Simulation summary

ZrCo3Ge4 [Pm] was studied in MACE-MPA-0 (machine-learned potential), where its B$_0$ equals 116 GPa.
Zr6Cr [R-3] was studied in PET-OMat-S (machine-learned potential), where its B$_0$ equals 85 GPa.
NiPtCo$_6$ [C2/m] was studied in GGA-PBEsol, where its B$_0$ equals 242 GPa.
PbFeCu [P4/nmm] was studied in GGA-PBEsol, where its B$_0$ equals 95 GPa.
Zn$_5$Ag [F$\bar{4}$3m] was studied in HSE, where its B$_0$ equals 78 GPa.
Within MACE-MPA-0 (machine-learned potential), CoAl2Ge2 [C2/m] is found to have a B$_0$ of 102 GPa.
Within r2SCAN+rVV10, GeSe$_2$ [Pa$\bar{3}$] is found to have a B$_0$ of 48 GPa.
Within SevenNet-0 (machine-learned potential), NbPtNi2Al4 [R3m] is found to have a B$_0$ of 174 GPa.
Within rVV10, CrCa$_2$O$_3$Br [P4/nmm] (remark: not the ground state) is found to have a B$_0$ of 58 GPa.
InCo$_2$FeN [P4/mmm] was studied in HSE (remark: doubtful), where its B$_0$ equals 185 GPa.
CsH3Cd2S2O10 [C2/m] (on the lattice of CsH3Cu2S2O10) was studied in r²SCAN, where its B$_0$ equals 38 GPa.
Within MACE-MPA-0 (machine-learned potential), Ag6Cu [R-3] is found to have a B$_0$ of 87 GPa.